| formula | space group | case | functional | minimum distance between the two gallium atoms [angstrom] |
|---|---|---|---|---|
| Ti$_2$Nb$_6$GaB$_7$ | Cm | well-separated dopants | r2SCAN meta-GGA | 3.888 |